Computed values

Within PBEsol on r²SCAN geometries, Zn on the N site (ZnN) in Ta2N (P-31m, No. 162) (lowest-energy inequivalent site) (remark: not checked against measurements) is found to have a solution energy (against bulk Zn and N2) of 6.95 eV.

Within r²SCAN, Ta on the Pt site (TaPt) in PtAl2 (Fm-3m, No. 225) (chemical potentials bounded by the elemental phases or spontaneous vacancy formation, competing compounds not considered) (remark: not checked against measurements) is found to have a solution energy (Pt-rich, Ta from bulk Ta) of 5.25 eV and a solution energy (Al-rich, Ta from bulk Ta) of 2.35 eV.

an added Sb atom in a-Ti47N33O20 (atom relaxed after insertion at the largest voids, unweighted mean over sites) was studied in PBEsol on r²SCAN geometries (remark: not checked against measurements; a learned potential made the glass; the glass settled further at some sites), where its solution energy (against bulk Sb) equals 0.31 eV.

Within HSE06 on r²SCAN geometries, an extra Ta atom in organosilicate glass (SiCOH) with CH2 as a quarter of its bridges (charge +3, Fermi level at mid-gap, mean over cells' lowest sites) (remark: not checked against measurements; the glass is a bond-switching model) is found to have a solution energy (against a free Ta atom) of 0.46 eV.

Within DD-PBE0 on r²SCAN geometries, an added Rh atom in a-GeSe2 (q = +1 e, Fermi level in mid-gap, arithmetic mean over the global-minimum sites of the cells) (remark: not checked against measurements; a learned potential made the glass; the guest binds to a flaw of the glass in some cells) is found to have a solution energy (against a free Rh atom) of -5.75 eV.

Within r²SCAN, Ga on the Nb site (GaNb) in Nb4N3 (I4/mmm, No. 139) (lowest-energy inequivalent site) (remark: not checked against measurements) is found to have a solution energy (against bulk Ga and bulk Nb) of 2.69 eV.

Within RPBE on r²SCAN geometries, a Cd interstitial defect (Cd_i) in RuSi (Pm-3m, No. 221) (remark: not checked against measurements; it pushes an atom of Si off its site) is found to have a solution energy (against bulk Cd) of 7.60 eV.

Within optB86b-vdW on r²SCAN geometries, interstitial Cr in Ni2Si (Pnma) (remark: not checked against measurements; it pushes an atom of Ni off its site) is found to have a solution energy (against bulk Cr) of 3.70 eV.

Cr on Ti's site in TiB2 (P6/mmm) (rich limits set by the pure elements or spontaneous vacancies, ignoring other compounds) was studied in r²SCAN (remark: not checked against measurements; may not be converged with the cell's size), where its solution energy (Ti-rich, Cr from bulk Cr) equals 2.81 eV and its solution energy (B-rich, Cr from bulk Cr) equals -0.56 eV.

Within PBEsol on r²SCAN geometries, Ga on the Rh site (GaRh) in RhSi (Pnma, No. 62) (chemical potentials bounded by the elemental phases or spontaneous vacancy formation, competing compounds not considered) (remark: not checked against measurements) is found to have a solution energy (Rh-rich, Ga from bulk Ga) of 2.38 eV and a solution energy (Si-rich, Ga from bulk Ga) of 0.61 eV.

Within PBE0-D3(BJ) on r²SCAN+rVV10 geometries, one Cl2 molecule in organosilicate glass (SiCOH) with one methyl group to each Si (modelled as Si22C22O33H66) (at one cell's lowest site, centred 2.2 Å from the nearest atom of the undisturbed glass, closest contact Cl to O 2.58 Å) (remark: not checked against measurements; the glass is a bond-switching model; for the intact gas, which may also react with the glass) is found to have a solution energy (from the free gas, negative if bound) of -0.33 eV.

Within PBEsol on r²SCAN geometries, Li on the Al site (LiAl) in Ta2AlC (P63/mmc, No. 194) (remark: not checked against measurements) is found to have a solution energy (against bulk Li and bulk Al) of 1.21 eV.

Within PBEsol on r²SCAN geometries, an added K atom in a-Ru37Ta37N26 (atom relaxed after insertion at the largest voids, unweighted mean over sites) (remark: not checked against measurements; a learned potential made the glass) is found to have a solution energy (against bulk K) of 2.64 eV.

Within rev-vdW-DF2 on r²SCAN+rVV10 geometries, one H2O molecule in GeSe in non-crystalline form (lowest-energy site in one cell, centered 2.63 Å from the nearest atom of the pristine glass, shortest contact H–Se 2.17 Å) (remark: not checked against measurements; a learned potential made the glass) is found to have a solution energy (from the free gas, negative if bound) of -0.36 eV.

Within r²SCAN+rVV10 on rescaled r²SCAN geometries, O trapped at a vacancy of C in V2AlC (P63/mmc) (O next to 6 V, including the vacancy's formation, O taken from O2 gas, removed C referred to the pure element) (remark: not checked against measurements) is found to have a solution energy (without zero-point energy) of -2.08 eV and a solution energy (with zero-point energy from r2SCAN) of -2.05 eV.

Within RPBE on r²SCAN geometries, Ga on the N site (GaN) in HfN (Fm-3m, No. 225) (remark: not checked against measurements) is found to have a solution energy (against bulk Ga and N2) of 6.09 eV.